When Al/Ni(100), single adatom at a close-packed step is calculated with RPBE, the shortest distance to an Ni atom at the bottom of the step is 2.41 angstrom, the Bader charge at the step's foot is 1.19 e and the magnitude of the Hirshfeld spin moment at the step's foot is 0.07 μB.